Simulation summary

O adsorbed on clean Rh(111), coverage 24.1 nm⁻², A = 0.75 nm² per surface cell | r2SCAN+rVV10 (remark: a rebuilt layer, which a real surface needn't reach; r2SCAN+rVV10's magnetism here may be an artefact; this method missed its lab check on level shifts) | work function (WF): 5.81 eV | shift in work function (ΔΦ) caused by the surface modification: 0.57 eV
Al3Hf (space group I4/mmm), free-standing 1.99 nm thick (001) film, D022 structure, 9 atomic layers, both faces Al-terminated | r2SCAN (remark: this method missed its lab check on elements' work functions) | WF: 4.28 eV
adsorbed CH₃ on Al/Cu-terminated θ-CuAl₂(101), lateral cell area: 1.41 nm² | rev-vdW-DF2 | electron work function at a surface coverage of 0.7 nm⁻²: 4.54 eV | layer-averaged Bader charge of the adsorbates at a surface density of 0.7 nm⁻²: -0.68 e | electron work function at a surface coverage of 2.8 nm⁻²: 4.31 eV | layer-averaged Bader charge of the adsorbates at a surface density of 2.8 nm⁻²: -0.68 e | electron work function at a surface coverage of 4.3 nm⁻²: 4.09 eV | layer-averaged Bader charge of the adsorbates at a surface density of 4.3 nm⁻²: -0.68 e
CHC adlayer on the Al-terminated Ni₂Al₃(10-11) surface, lateral cell area: 1.21 nm² | rev-vdW-DF2 (remark: at best metastable in rev-vdW-DF2) | electron work function at a surface coverage of 7.4 nm⁻²: 3.74 eV | layer-averaged Bader charge of the adsorbates at a surface density of 7.4 nm⁻²: -1.68 e | electron work function at a surface coverage of 8.3 nm⁻²: 3.26 eV | layer-averaged Bader charge of the adsorbates at a surface density of 8.3 nm⁻²: -1.43 e
Al₃Ru₂ (space group I4/mmm), unsupported Ø 0.63 nm nanowire with [100] axial orientation, made, 7 atoms per unit cell, composition Al₄Ru₃ | RPBE on rescaled r2SCAN geometries (remark: this method missed its lab check on elements' work functions) | WF: 3.78 eV
HCOO adsorbed on Ir(100), lateral cell area: 1.19 nm² | rev-vdW-DF2 | electron work function at a surface coverage of 5.0 nm⁻²: 3.92 eV | layer-averaged Bader charge of the adsorbates at a surface density of 5.0 nm⁻²: -0.49 e | electron work function at a surface coverage of 6.7 nm⁻²: 3.52 eV | layer-averaged Bader charge of the adsorbates at a surface density of 6.7 nm⁻²: -0.49 e | electron work function at a surface coverage of 7.6 nm⁻²: 5.08 eV | layer-averaged Bader charge of the adsorbates at a surface density of 7.6 nm⁻²: -0.47 e
NbP (space group I4₁md), free-standing (100) nanofilm (thickness 0.67 nm), 4 atomic layers thick, top surface covered by an ordered chlorine overlayer at 2.6 atoms nm⁻² | r2SCAN (remark: this method missed its lab check on elements' work functions) | (Φ_top + Φ_bottom)/2: 4.65 eV
TiSi₂ (space group Cmcm), free-standing (110) nanofilm (thickness 1.82 nm), 32 atomic planes, both surfaces truncated at the Si plane 0.40 Å above the next Si plane | r2SCAN (remark: this method missed its lab check on elements' work functions) | WF: 5.00 eV
F adsorbed on clean Au(111), coverage 10.3 nm⁻², A = 0.87 nm² per surface cell | r2SCAN+rVV10 (remark: a rebuilt layer, which a real surface needn't reach; this method missed its lab check on level shifts) | work function (WF): 6.79 eV | shift in work function (ΔΦ) caused by the surface modification: 1.51 eV
Al₃Pd₂ (space group P-3m1), unsupported Ø 1.25 nm nanowire with [0001] axial orientation, made, 40 atoms per unit cell, composition Al₂₄Pd₁₆ | r2SCAN (remark: this method missed its lab check on elements' work functions) | WF: 4.61 eV